Calculated properties

Within r²SCAN, the (102) surface of TaPd12In3 [I4/mmm] is found to have a surface energy of 1.42 J/m².

Within r²SCAN, BaMg₂O₃ (barium magnesium oxide) [Immm, #71] (spin-paired calculation) is found to have a volume of 13.2 Å³ per atom.

Within r²SCAN, HfZr2Al4C6 [R-3m] is found to have a volume of 12.1 Å³ per atom.

ordered HgSe₀.₇₅S₀.₂₅ [P3₂21, #154] was studied in G0W0 with spin-orbit coupling, where its calculated band gap equals 1.72 eV.